At the DFT-HSE06 level, a defect pair of a cadmium-on-gallium substitution and an iron-on-gallium substitution in hexagonal GaN (charge -1, spin 5/2, about Cs symmetry, nucleus: Ga with 4 N at 1.90 to 1.95 Å, 3.24 Å from the atom with the most spin, mean of 2 alike) (remark: the isotropic part lacks core polarization) shows an isotropic hyperfine parameter a(⁶⁹Ga) of 5.80 MHz and a dipolar hyperfine coupling T(⁶⁹Ga) (A∥ = A_iso + 2T) of 0.85 MHz.